Simulation summary

[LAK on r2SCAN geometries] amorphous InGaZnO4 of low density (5.53 g/cm³), O atom (bonded to 1 In and 2 Ga; 3.79 Å from the defect) at interstitial H (charge -1; as a hydroxyl; nearest metals Ga at 2.4 Å, Zn at 2.5 Å, In at 3.1 Å, Ga at 3.4 Å and Zn at 3.6 Å) (remark: such values missed their lab check; a learned potential made the glass; metals trap two of the electrons, and in HSE06 such forms are almost never as stable as charge +1; includes a lasting rearrangement of the glass): quadrupole coupling C_Q of ¹⁷O = 4.89 MHz